DFT results

Ga2AlPSb2 (P3m1) / GGA-PBEsol / density of states within about 0.2 eV of the Fermi level 0.049 states/eV per atom
NbTi3O8 (C2/m) / r2SCAN meta-GGA / volume 10.8 Å³/atom
PdAu3Cu (P3m1) / PET-OMat-S (machine-learned potential) / volume 18.6 Å³/atom
VMo2N3 (P-3m1) / r2SCAN meta-GGA (remark: doubtful: it includes the strain energy of another functional's geometry) / formation energy -0.76 eV/atom
Pb2PdHgO4 (P4/mmm) / DFT-LDA (remark: doubtful: it relaxed to a cell whose proportions differ from the given one's by over 8%) / volume 16.4 Å³/atom
Mo3Fe3AlGe (Pm), +2.4% biaxial strain in the (010) plane / GGA-PBEsol / density of states within about 0.2 eV of the Fermi level 0.756 states/eV per atom / spin polarisation near the Fermi level -6.07 % / largest spin moment on one atom 2.255 μB
WTiO4 (Pmn21) / GGA-PBE (remark: doubtful: the average over energy may be far from the value at the Fermi level itself, and can even change the other way) / density of states within about 0.4 eV of the Fermi level 0.422 states/eV per atom
CaHg5 (P6/mmm) / GGA-PBEsol / density 11.40 g/cm³ / mean distance to the nearest neighbour 3.037 Å / lattice constant a 5.768 Å / lattice constant c 5.273 Å / mean distance from the Hg site to its first shell of neighbours 3.040 Å
TiMoS4 (P-6m2), -3% biaxial strain in the (0001) plane / PBE+D3(BJ) / strain normal to the (0001) plane 0.990 %
Al4SeS3 (P3m1) / PBE+D3(BJ) / lattice constant a 3.592 Å / lattice constant c 15.87 Å / density 2.651 g/cm³ / mean distance to the nearest neighbour 2.348 Å
AuSn8Sb (C222), +1.5% equibiaxial strain in (100) / GGA-PBEsol (remark: doubtful) / density of states within about 0.2 eV of the Fermi level 0.526 states/eV per atom
4H-germanium carbide (P6_3mc), -2% equibiaxial strain in (0001) / r2SCAN meta-GGA / lowest optical phonon at the zone centre (negative if imaginary) 119.4 cm⁻¹
NbMoN2 (P-3m1), [0001] axis strained uniaxially by -2% / PET-OMAD-S (machine-learned potential) / volume 10.1 Å³/atom
AgCoO2 (silver cobalt oxide) (R-3m), [0001] axis strained uniaxially by -0.75% / GGA-PBEsol / mean transverse strain 0.220 %
VTeSe, two-dimensional structure, at the lattice parameters of NbTeSe / DFT-LDA (remark: without LO-TO splitting) / highest zone-center phonon 313 cm-1
antiperovskite La3InN, -2% equibiaxial strain in (001) / DFT-LDA / theoretical band gap 0.00 eV